Calculated properties

Task: estimate the r²SCAN result for the Al<sub>Si</sub>-C<sub>i</sub> complex in 4H-SiC (4H host, complex of charge -1 spanning the Si site (4 C atoms 1.88–1.89 Å away) and the C site (4 Si atoms 1.88–1.90 Å away)) (remark: such values missed their lab check; the frozen core may make Si's shifts 10 to 20% too large).
Answer: initial-state Si 2p core-level binding energy shift relative to the pristine crystal for an atom 2.4 Å from the defect center -0.54 eV, initial-state Si 2p core-level binding energy shift relative to the pristine crystal for an atom 2.5 Å from the defect center -0.75 eV, initial-state Si 2p core-level binding energy shift relative to the pristine crystal for an atom 2.9 Å from the defect center -0.73 eV, initial-state Si 2p core-level binding energy shift relative to the pristine crystal for an atom 3.6 Å from the defect center -0.32 eV, initial-state Si 2p core-level binding energy shift relative to the pristine crystal for an atom 3.7 Å from the defect center -0.44 eV and initial-state Si 2p core-level binding energy shift relative to the pristine crystal for an atom 3.9 Å from the defect center -0.43 eV